Task: estimate the optB88-vdW result for CuInClBr [Amm2].
Answer: calculated band gap 0.45 eV